Computed values

acetone adsorbed on dried amorphous SiO2, with strained, exposed Si and 1.4 free OH per nm², coverage 0.69 per nm², intact | RPBE-D3//r2SCAN+rVV10 (remark: the same calculation in r2SCAN+rVV10 missed its lab check; one small patch, and a learned potential made the glass; the surface is metastable, as it has a lower form; at best metastable, as a reacted form is lower in r2SCAN+rVV10) | adsorption energy (negative if bound): -1.10 eV